Simulation summary

Within r²SCAN, Y$_4$GeSe$_3$ (I4/mmm) is found to have a r2SCAN electron-phonon resistivity at 300 K in the lowest-resistivity direction, including any SOC correction of 21.23 μΩ·cm.

NiAsSe (P2$_1$3) was studied in r²SCAN+rVV10, with independent particles, where its k (film, λ = 248 nm) equals 2.33 and its thin-film refractive index (n) at λ = 248 nm equals 1.85.